Calculated properties

When Ni9ZnBi2 [P4/mmm] is calculated with r2SCAN+SOC, the density of states within about 0.4 eV of the Fermi level is 0.636 states/eV per atom, the largest spin moment on one atom is 0.519 μB and the largest orbital moment on one atom, in size is 0.033 μB. We ran LDA on WReS2Te2 [Cm] (at 4 GPa) and found that its density of states within about 0.4 eV of the Fermi level is 0.225 states/eV per atom. When FePd8 [I4/mmm] (no spin) is calculated with PBEsol, the density of states within about 0.4 eV of the Fermi level is 1.905 states/eV per atom and the energy relative to the ferromagnetic start is 1505 meV per Fe atom. We ran r2SCAN+SOC on Sc2HfZr3Zn6 [I4mm] (-1% biaxial strain in the (001) plane) and found that its density of states within about 0.4 eV of the Fermi level is 0.663 states/eV per atom. We ran PBEsol on Ba2CaCu2Tl2O8 [I4/mmm] (at 12 GPa) and found that its density of states within about 0.4 eV of the Fermi level is 0.155 states/eV per atom. We ran WC on Na3NiO2 [P42/mnm] (spins alternating (001) planes) (remark: doubtful: the average over energy may be far from the value at the Fermi level itself, and can even change the other way) and found that its density of states within about 0.4 eV of the Fermi level is 0.467 states/eV per atom. We ran TM on Ca3Ag2Sn2As4 [P-3m1] and found that its density of states within about 0.4 eV of the Fermi level is 0.148 states/eV per atom. When BaCaPb4 [Pnma] (+4.5% biaxial strain in the (010) plane) is calculated with vdW-DF-cx, the density of states within about 0.4 eV of the Fermi level is 0.547 states/eV per atom.